First-principles data

With HSE06, we obtain for C on Si's site near the interface of nitrided SiO2 on the polar faces of 4H-SiC (nitrided SiO<sub>2</sub>/4H-SiC interface 1 (Si face, (0001)), 0.7 Å into the 4H-SiC) (remark: one site in one model; one charge is only metastable; this method missed its lab check) an ε(+2/+1) − E<sub>VBM</sub>, 4H-SiC of -0.45 eV.